* Nb on the Hf sublattice in amorphous HfO₂/amorphous SiO₂ between TiN(001) electrodes with 1.7 excess O per square nanometre, distance 2.6 Å to the electrode's outermost atomic plane, interface 1 with amorphous HfO₂, bonds to 1 N + 6 O, 8.6×10¹³ cm⁻²: DFT-r2SCAN (remark: one site in one model) change in the electrode's Bader electron count caused by the defect -0.03, minimum bond length at the Nb atom (Nb–O bond) 1.920 Å, Bader effective charge of the Nb atom (negative = electrons gained) 2.45 e
* Nb replacing Hf in the TiN(001)/m-HfO₂(010)/TiN(001) stack with 7.5 additional O per square nanometre, 3.0 Å from the electrode's outer plane at interface 1, at a site bonded to 7 O, 9.4×10¹³ per cm²: DFT-PBEsol (remark: one site in one model) change in the electrode's Bader electron count caused by the defect 0.34, Bader effective charge of the Nb atom (negative = electrons gained) 2.70 e